First-principles data

When cubic Sr3Ir4Ga4 (I-43m, cubic) is calculated with PBEsol+SOC, the (1/ρ)(dρ/dT) at room temperature is 0.35 % per K, the ρ(77 K) is 22 μΩ·cm, the 8 nm wire resistivity at room temperature along the best of three axes is 160 μΩ·cm, the current-weighted average electron MFP ⟨ℓ⟩ at room temperature is 3.0 nm, the τ_Drude (300 K) is 9.2 fs and the κ_el at room temperature from the Wiedemann–Franz relation is 6.3 W/(m K).
We ran DFT-r2SCAN on orthorhombic La3Pd3Ge (Imm2, orthorhombic) and found that its (1/ρ)(dρ/dT) at room temperature is 0.34 % per K, its ρ(77 K) is 16 μΩ·cm, its 8 nm wire resistivity at room temperature along the best of three axes is 79 μΩ·cm, its current-weighted average electron MFP ⟨ℓ⟩ at room temperature is 4.0 nm, its τ_Drude (300 K) is 8.8 fs and its κ_el at room temperature from the Wiedemann–Franz relation is 10 W/(m K).